First-principles data

compound	symmetry	functional	remark	enthalpy of formation [eV atom⁻¹]	experimental value
Y5Fe4Si6	Immm	PBE	-	-0.61	-
Au2AgSn3	P-3m1	r²SCAN+SOC	doubtful: it includes the strain energy of another functional's geometry	-0.08	-
Sn6S3SeTe2	C2/m	PET-MAD-S 1.6 (machine-learned potential)	-	-0.35	-
PNbSe4	Cmmm	RPBE	doubtful: it includes the strain energy of another functional's geometry	-0.09	-
PbCd3Te4	R3m	SevenNet-0 (machine-learned potential)	-	-0.44	-
NbW2Ta	P4mm	PET-OMat-S (machine-learned potential)	-	-0.05	-
AlB3N4	Imm2	SevenNet-l3i5 (machine-learned potential)	doubtful: it includes the strain energy of another functional's geometry	-0.85	-
InScO3	R-3c	MACE-MPA-0 (machine-learned potential)	-	-2.57	-
AlAsSe2Te2	P-6m2	PBE	doubtful: it includes the strain energy of another functional's geometry	-0.09	-
AlB5N4P2	Cm	PBE+D3	doubtful: it includes the strain energy of another functional's geometry	-0.49	-
ordered FeSn0.25Ge1.75	Amm2	SevenNet-l3i5 (machine-learned potential)	-	-0.06	-
In3PAs2	Imm2	LDA	-	-0.21	-
SiC	P63mc	r²SCAN+rVV10	doubtful: it includes the strain energy of another functional's geometry	-0.36	SiC (phase not stated): formation enthalpy = -65.3 kJ/mol (298 K, marked uncertain)
Sn6SSe5	C2/m	revPBE	doubtful: it includes the strain energy of another functional's geometry	-0.37	-
Co3IrSi4	R3	PBEsol	-	-0.69	-
Ga2NP	P-6m2	PET-OMAD-S+D3(BJ) (machine-learned potential)	doubtful: it relaxed to a cell whose proportions differ from the given one's by over 8%	0.35	-